crystal, symmetry, method, volume per atom [Å³ per atom]
Rb3ZnBr6 (rubidium zinc bromide), Cmc21, r2SCAN+rVV10, 39.0
Sr2Cu9Al intermetallic, Cmmm, r2SCAN meta-GGA, 16.0
Y3ScP4 (yttrium scandium phosphide), Cmmm, r2SCAN meta-GGA, 21.9
Cs2Mg2SnTe4 (cesium magnesium tin telluride), C2/m, r2SCAN+rVV10, 37.6